| Crystal | Case | Functional | Remark | Result |
|---|---|---|---|---|
| reaction Co(Me-amd)2* → Co(Me-amd)* + Me-amd* on Al/Co-terminated CoAl(110) | Me-amd: N,N'-dimethylacetamidinate | r2SCAN+rVV10//rev-vdW-DF2 | the same calculation in rev-vdW-DF2 missed its lab check; the energy of spin polarization is rev-vdW-DF2's; may be bound too weakly, as this method favours another spin; DFT didn't follow the whole path; the slab's lower magnetic state isn't used | activation barrier from the adsorbed reactant 0.54 eV; energy of the transition state relative to the gas-phase reactant -3.38 eV |
| α-cristobalite SiO2(101) with 4.9 single silanols per nm² | V atom (in Cl2OV; bonded to O and 2 Cl, and to O of the surface) of the adsorbed product of the step O-H* + VOCl3 → O-VOCl2* + HCl, coverage 0.61 per nm² | r2SCAN on r2SCAN+rVV10 geometries | the product may have lower forms; less sure, as electrons probably drifted into a level that the hole pulls down | Bader charge of V (with the core hole, counting its charge) 1.76 e; adsorbate's gain of Bader electrons with the core hole (which overstates the charge transfer) 0.47 |